First-principles data

[DFT (PBEsol)] Pt4Zn2InGa in No. 38 (remark: doubtful: the cell and its end members may not have kept one structure): energy of mixing from Pt4Zn3Ga and Pt4In3Ga in the I4/mmm structure = 26.6 meV/atom